Simulation summary

non-crystalline Ti0.51Si0.35Ta0.14O2.07 by r²SCAN+rVV10 (remark: a learned potential made the glass) => electronic dielectric constant 3.66, static dielectric constant 11.7
non-crystalline Si0.6Ca0.3Al0.1O1.65 by r²SCAN (remark: a learned potential made the glass) => static dielectric constant 7.048
non-crystalline Al0.87Hf0.13O1.565 by r²SCAN (remark: a learned potential made the glass) => static dielectric constant 9.719
non-crystalline C0.28N0.27Si0.26B0.19 (2.899 g/cc) by r²SCAN with HSE06's shift (remark: a learned potential made the glass; this method failed a lab check: refractive index) => refractive index at 633 nm 2.580